Simulation summary

r²SCAN+rVV10 run on trigonal WPtSe4 (P3m1) finished: enthalpy of formation = -0.33 eV/atom
rev-vdW-DF2 run on SnBr2 (Pnma), -1.2% biaxial strain in the (001) plane finished: volume per atom = 30.7 Å3/atom
LDA run on orthorhombic MoCr2Ge6 (C222) (remark: doubtful: it includes the strain energy of another functional's geometry) finished: enthalpy of formation = 0.01 eV/atom
HSE06 run on trigonal Al2PAs (P3m1), +3.6% shear strain between [0001] and [1-100] finished: calculated smallest valence-to-conduction band gap at the same k-point = 2.660 eV
LDA run on Mo2Te3S, freestanding sheet, +1.2% biaxial strain in its plane (remark: without LO-TO splitting) finished: maximum zone-center phonon frequency (no LO-TO splitting) = 380 1/cm
rev-vdW-DF2 run on monoclinic PbCdSe2 (Cm) finished: D(E) averaged from about 0.2 eV below to about 0.2 eV above EF = 0.098 states/eV per atom
PET-OMat-S (machine-learned potential) run on tetragonal In2GaP3 (I-4m2) finished: volume per atom = 24.5 Å3/atom
PBEsol run on rhombohedral Zn5SSe2Te2 (R3m) finished: unit-cell parameter a = 4.074 Å, unit-cell parameter c = 49.81 Å, ρ = 5.372 g/cm3, mean nearest-neighbor separation = 2.454 Å
r2SCAN run on cubic MgCu2 (Fd-3m), at 5 GPa finished: D(E) averaged from about 0.2 eV below to about 0.2 eV above EF = 0.397 states/eV per atom
r2SCAN run on orthorhombic FeCoPtNi (Pmmm) finished: D(E) averaged from about 0.2 eV below to about 0.2 eV above EF = 0.573 states/eV per atom, DOS spin polarization near EF = -48.40 %, maximum local spin moment = 3.305 μB
PBEsol run on Ti2N2O (Cmc21) finished: incompressibility = 104 GPa
rev-vdW-DF2 run on 2H-MoTe2 (P63/mmc), +1.5% uniaxial strain along [11-20], other dimensions held finished: ΔE vs. the undeformed cell = 2.018 meV per atom, applied uniaxial stress (σ > 0 for tension) = 1.735 GPa